Simulation summary

formula & space group & system & method & remark & result \\
\hline
Sr$_2$HfPtO$_6$ & #12 & +3% biaxial strain parallel to (001), zero out-of-plane strain & SevenNet-l3i5 (machine-learned potential) & - & energy difference ΔE with respect to the unstrained lattice 25.60 meV/atom; mean in-plane stress (negative in compression) 9.660 GPa \\
ZrRhAs & #216 & - & HLE17 & - & directional harmonic mean hole mass ⟨1/m$_h$*⟩⁻¹ 0.345 mₑ \\
TaAlSn & #74 & - & RPA@r²SCAN & doubtful: the cell and its end members may not have kept one structure & TaSn$_2$–TaAl$_2$ mixing energy (I4/mcm endmembers as reference) 44.70 meV/atom \\
W2AlSb3 & P-4m2 & - & PBEsol & - & mean density of states in a window of roughly ±0.2 eV centred on E$_F$ 0.788 states/eV per atom; orientationally averaged unscreened plasma frequency 3.060 eV; in-plane Drude plasma frequency 3.288 eV; ω$_p$ ∥ c 2.542 eV; orientation-averaged ρλ product 17.42 10⁻¹⁶ Ω m²; resistivity–mean free path product in the basal plane 14.11 10⁻¹⁶ Ω m² \\
BaRhGeSi$_2$ & #107 & - & HSEsol & - & elastic tensor component C$_{33}$ 155.5 GPa; elastic tensor component C$_{44}$ 55.23 GPa; polycrystalline Poisson's ratio ν (Hill average) 0.313; polycrystalline longitudinal sound velocity 5.005 km s⁻¹; speed of sound (shear waves, polycrystal) 2.609 km s⁻¹; θ$_D$ from elastic constants 324.6 K \\
Sb2AlP2As & P-3m1 & - & PET-OMAD-S (machine-learned potential) & - & lowest optical phonon frequency at Γ (imaginary shown as negative) -63.95 cm-1 \\
β-calcium nitride & - & - & optB88-vdW & - & atomic volume 18.3 Å³ per atom \\
CdI2-type titanium ditelluride & - & sheared by +3% between the [1$\bar{1}$00] and [11$\bar{2}$0] axes & r²SCAN+D3(BJ) & - & average nearest-neighbor distance 2.748 Å; distance from titanium to the closest atom in its first coordination shell 2.748 Å; longest Ti bond length in the first coordination shell 2.774 Å \\
ZnHfN$_2$ & #156 & - & PET-MAD-S 1.6 (machine-learned potential) & - & atomic volume 11.9 Å³ per atom \\
Mg3CdRh4Ge2 & Cm & - & PET-OMat-S (machine-learned potential) & - & θ$_D$ from elastic constants 305.8 K \\
HgZnSi$_2$P$_4$ & #82 & - & PBEsol & - & atomic volume 19.7 Å³ per atom \\
Cr3Si-type Nb$_3$Rh & - & -1% (111) biaxial strain & MACE-MPA-0 (machine-learned potential) & without LO-TO splitting & highest Γ-point phonon frequency 259 cm-1 \\
ScAgAu & #107 & - & BEEF-vdW & - & elastic tensor component C$_{13}$ 63.92 GPa; elastic tensor component C$_{33}$ 162.0 GPa; elastic tensor component C$_{44}$ 48.17 GPa; polycrystalline Poisson's ratio ν (Hill average) 0.313 \\
elpasolite Cs$_2$KCuF$_6$ & - & -2.4% biaxial strain parallel to (111), zero out-of-plane strain & MACE-MPA-0 (machine-learned potential) & - & lowest optical phonon frequency at Γ (imaginary shown as negative) 61.28 cm-1 \\
Tl$_2$AgBiCl$_6$ & #225 & - & PET-OMAD-S (machine-learned potential) & - & enthalpy of formation -0.87 eV atom⁻¹ \\
In$_2$Ga$_2$BAs$_5$ & #119 & - & PBEsol+D3(BJ) & - & computed band gap E$_g$ 0.00 eV \\
osmium monoboride & #187 & - & PBEsol & - & atomic volume 10.3 Å³ per atom \\
Ag2AuCu5 & Cmmm & - & r2SCAN & - & enthalpy of formation 0.07 eV atom⁻¹ \\
YRhAl$_5$ & #123 & - & HSE06 & doubtful: it includes the strain energy of another functional's geometry & enthalpy of formation -0.74 eV atom⁻¹ \\
Hf$_3$S$_3$Se$_2$Te & #156 & - & MS0 & doubtful: it includes the strain energy of another functional's geometry & enthalpy of formation -1.41 eV atom⁻¹ \\
Heusler TiCo2Al & Fm-3m & +2.4% biaxial strain in the (001) plane & r2SCAN & - & lowest optical phonon frequency at Γ (imaginary shown as negative) 216.2 cm-1 \\
Zr$_2$Al & #140 & - & r2SCAN & - & atomic volume 21.0 Å³ per atom \\
VTiGe$_4$ & #12 & - & r2SCAN & - & average distance from the Ti site to its 10 nearest neighbors 2.757 Å \\
quaternary Heusler CrFeCoGe & #216 & - & PBEsol & - & mean density of states in a window of roughly ±0.2 eV centred on E$_F$ 0.733 states/eV per atom; Fermi velocity averaged over the Fermi surface 1.511 10⁵ m/s; spin polarisation near the Fermi level 98.40 %; G$_H$ 66.38 GPa; E$_{Hill}$ 182.4 GPa; elastic tensor component C$_{11}$ 268.4 GPa \\
silver zinc phosphate & #82 & +0.8% (001) biaxial strain & HSE06 & - & computed minimum vertical band gap 4.331 eV; energy difference ΔE with respect to the unstrained lattice 0.371 meV/atom; mean in-plane stress (negative in compression) 0.514 GPa \\
VNbRh$_6$ & #123 & - & r²SCAN+SOC & - & mean density of states in a window of roughly ±0.2 eV centred on E$_F$ 0.510 states/eV per atom \\
Ca$_2$SnGeS$_4$ & #10 & - & SevenNet-l3i5 (machine-learned potential) & - & lowest optical phonon frequency at Γ (imaginary shown as negative) -69.60 cm-1 \\
CaMg$_2$NAs & #123 & - & PET-OMAD-S (machine-learned potential) & - & bulk modulus 82 GPa \\
AgSn$_5$ & #65 & - & PBEsol & - & lattice parameter a 4.916 Å; cell length b 14.74 Å; lattice parameter c 4.099 Å; mass per unit volume 7.845 g/cm3; average nearest-neighbor distance 3.108 Å \\
LuInV$_2$O$_8$ & #82 & - & PBEsol & - & atomic volume 11.0 Å³ per atom \\
Ag3BiS4 & I-42m & on the lattice of Ag3BiSe4 & PET-OMAD-S (machine-learned potential) & without LO-TO splitting & highest Γ-point phonon frequency 217 cm-1 \\
SrCa$_3$Ag$_6$In$_2$ & #160 & - & r2SCAN & - & lowest optical phonon frequency at Γ (imaginary shown as negative) 51.90 cm-1 \\